DFT results

(010)-oriented Co2PtNi4 surface in No. 44, film 3.5 angstroms in thickness; GGA-PBEsol; DOS within ~0.2 eV of E_F: 1.503 states/eV per atom; spin polarization P close to the Fermi level: -73.77 %; maximum site-projected spin moment: 1.967 μ_B
HfTiTaPd in No. 99; GGA-PBEsol; DOS within ~0.2 eV of E_F: 0.861 states/eV per atom; mean magnitude of the group velocity on the Fermi surface: 3.967 10⁵ m/s; arithmetic mean of the Voigt and Reuss shear moduli: 42.80 GPa; isotropic Young's modulus in the Voigt–Reuss–Hill (VRH) scheme: 118.0 GPa; C11: 187.4 GPa; C12: 166.7 GPa
Pd2Si in Fm-3m, (111) surface, 13.1 Å film; HSE; DOS within ~0.2 eV of E_F: 0.383 states/eV per atom
(110)-oriented zirconium monogermanide surface in No. 62, film 3.4 angstroms in thickness; r²SCAN; DOS within ~0.2 eV of E_F: 0.777 states/eV per atom
MoVS3Se in No. 8, isolated sheet, 1L; rVV10; DOS within ~0.2 eV of E_F: 0.649 states/eV per atom
Lu2Ni2In in No. 127; r²SCAN+SOC (remark: doubtful); DOS within ~0.2 eV of E_F: 0.579 states/eV per atom
Pd6SnTe2 in No. 189; SOGGA; DOS within ~0.2 eV of E_F: 0.431 states/eV per atom
ErFe2Si2 in I4/mmm; HSE; DOS within ~0.2 eV of E_F: 0.216 states/eV per atom; spin polarization P close to the Fermi level: -0.24 %; maximum site-projected spin moment: 2.986 μ_B
ScAgSn in P-6m2, (11-20) surface, 9.3 Å film; GGA-PBEsol; DOS within ~0.2 eV of E_F: 0.818 states/eV per atom
(100)-oriented Ag8Sn3 surface in No. 12, film 4.5 angstroms in thickness; optB88-vdW; DOS within ~0.2 eV of E_F: 0.430 states/eV per atom
Ru4Rh3 in P63/m, (0001) surface, 6.4 Å film; LDA; DOS within ~0.2 eV of E_F: 1.674 states/eV per atom
(101)-oriented Nb5Mo4Ru surface in No. 123, film 12.5 angstroms in thickness; GGA-PBEsol; DOS within ~0.2 eV of E_F: 0.842 states/eV per atom
YPt2GaSi in No. 129; r²SCAN; DOS within ~0.2 eV of E_F: 0.469 states/eV per atom
HfTiAuCu in P4mm, (110) surface, 11.6 Å film; LDA; DOS within ~0.2 eV of E_F: 0.726 states/eV per atom
(110)-oriented Y4AgAl3 surface in No. 123, film 12.6 angstroms in thickness; HSE; DOS within ~0.2 eV of E_F: 0.500 states/eV per atom
Ba3Ca in P4/mmm; r²SCAN; DOS within ~0.2 eV of E_F: 1.446 states/eV per atom
(100)-oriented TiW4 surface in No. 87, film 10.6 angstroms in thickness; LDA; DOS within ~0.2 eV of E_F: 0.783 states/eV per atom
(010)-oriented Y2ScRh3 surface in No. 65, film 14.1 angstroms in thickness; HSE (remark: doubtful); DOS within ~0.2 eV of E_F: 0.486 states/eV per atom
(11-20)-oriented TiNb3CN3 surface in No. 160, film 6.2 angstroms in thickness; r²SCAN; DOS within ~0.2 eV of E_F: 0.510 states/eV per atom
(10-10)-oriented Ti2NiAl3 surface in No. 194, film 4.4 angstroms in thickness; r²SCAN+SOC; DOS within ~0.2 eV of E_F: 0.762 states/eV per atom; maximum site-projected spin moment: 0.785 μ_B; highest atom-resolved orbital moment m_L in absolute value: 0.007 μ_B
(110)-oriented MgAu2Sn surface in No. 225, film 4.8 angstroms in thickness; r²SCAN; DOS within ~0.2 eV of E_F: 0.330 states/eV per atom
SnBiSe3 in P21/m, (010) surface, 6.0 Å film; WC; DOS within ~0.2 eV of E_F: 0.329 states/eV per atom
La3Zn2Al, (110) slab, around 13 Å in thickness; optPBE-vdW; DOS within ~0.2 eV of E_F: 0.885 states/eV per atom
(0001)-oriented VRh3 surface in No. 194, film 12.8 angstroms in thickness; vdW-DF-cx; DOS within ~0.2 eV of E_F: 1.069 states/eV per atom